{"formula": "Sc5Te7", "sg": "P2_1/m, no. 11", "xc": "r²SCAN+rVV10", "formation enthalpy [eV per atom]": -1.4}
{"formula": "YCoAl", "sg": "Imma", "xc": "r2SCAN", "formation enthalpy [eV per atom]": -0.3}
{"formula": "Li2TlCa4InO8", "sg": "P2, no. 3", "xc": "r²SCAN+rVV10", "formation enthalpy [eV per atom]": -2.5}
{"formula": "RuB2", "sg": "Pmmn", "xc": "r2SCAN", "formation enthalpy [eV per atom]": -0.3}
{"formula": "AlV2O4", "sg": "P2_1/m, no. 11", "xc": "r2SCAN", "formation enthalpy [eV per atom]": -2.8}
{"formula": "CsSr7Cu4(AsO4)7(SO4)", "sg": "Pm, no. 6", "xc": "r²SCAN+U", "formation enthalpy [eV per atom]": -2.1}
{"formula": "Ba2Al2SnGeN6", "sg": "P2_1, no. 4", "xc": "HSE06", "formation enthalpy [eV per atom]": -0.7}
{"formula": "K2Zn3Te4", "sg": "Ibam", "xc": "r²SCAN+rVV10", "formation enthalpy [eV per atom]": -0.8}
{"formula": "GaCrV2O6", "sg": "R3, no. 146", "xc": "HSE06", "formation enthalpy [eV per atom]": -2.4}
{"formula": "Y7Bi3Te6", "sg": "P-31m, no. 162", "xc": "r²SCAN+rVV10", "formation enthalpy [eV per atom]": -1.5}
{"formula": "V2Mo4N7", "sg": "P6_3/mcm, no. 193", "xc": "r2SCAN", "formation enthalpy [eV per atom]": -0.7}
{"formula": "In2Se7", "sg": "P2_1/c, no. 14", "xc": "r²SCAN+D4", "formation enthalpy [eV per atom]": -0.3}
{"formula": "Ta5CN4", "sg": "Amm2, no. 38", "xc": "r2SCAN", "formation enthalpy [eV per atom]": -1.1}
{"formula": "SnGe2O4", "sg": "Pbam, no. 55", "xc": "r2SCAN", "formation enthalpy [eV per atom]": -1.5}
{"formula": "Li3Mg5Ti14Si2O32", "sg": "P1, no. 1", "xc": "r²SCAN+U", "formation enthalpy [eV per atom]": -3.1}
{"formula": "Zr2NbVSi2", "sg": "P-4m2, no. 115", "xc": "r2SCAN", "formation enthalpy [eV per atom]": -0.8}
{"formula": "La7Pd3", "sg": "P6_3mc, no. 186", "xc": "BEEF-vdW", "formation enthalpy [eV per atom]": -0.5}
{"formula": "Sr5CuO3(O2)3", "sg": "P2/m, no. 10", "xc": "r²SCAN+U+rVV10", "formation enthalpy [eV per atom]": -2.2}
{"formula": "TlAlAs2S5", "sg": "P1, no. 1", "xc": "r2SCAN", "formation enthalpy [eV per atom]": -0.5}
{"formula": "BaSrCuGaO3Se", "sg": "P4/nmm", "xc": "HSE06+D3", "formation enthalpy [eV per atom]": -2.2}
{"formula": "CsB2C4N", "sg": "Amm2, no. 38", "xc": "r2SCAN", "formation enthalpy [eV per atom]": -0.4}
{"formula": "KBaBi", "sg": "P6_3/mmc, no. 194", "xc": "r²SCAN+rVV10", "formation enthalpy [eV per atom]": -0.9}
{"formula": "Ni3Pd", "sg": "P6_3/mmc, no. 194", "xc": "r2SCAN", "formation enthalpy [eV per atom]": 0.1}
{"formula": "MgZr6Ga", "sg": "Fm-3m", "xc": "r2SCAN", "formation enthalpy [eV per atom]": -0.2}
{"formula": "RhPtSi2", "sg": "P2_1/m, no. 11", "xc": "r2SCAN", "formation enthalpy [eV per atom]": -0.8}
{"formula": "Cd5Mn2O8", "sg": "Immm, no. 71", "xc": "r²SCAN+U", "formation enthalpy [eV per atom]": -1.5}
{"formula": "ScGeTe3", "sg": "P-31m, no. 162", "xc": "r2SCAN", "formation enthalpy [eV per atom]": -0.8}
{"formula": "Li7Hf14N18", "sg": "C2/m", "xc": "r2SCAN", "formation enthalpy [eV per atom]": -1.7}
{"formula": "NbVO5", "sg": "P4/n, no. 85", "xc": "SCAN", "formation enthalpy [eV per atom]": -2.7}
{"formula": "CoSi4", "sg": "R-3m, no. 166", "xc": "r2SCAN", "formation enthalpy [eV per atom]": -0.1}
{"formula": "Mg2InGaI6", "sg": "P2_1/m, no. 11", "xc": "r²SCAN+rVV10", "formation enthalpy [eV per atom]": -0.9}
{"formula": "YMnBi2", "sg": "P-3m1, no. 164", "xc": "r2SCAN", "formation enthalpy [eV per atom]": -0.5}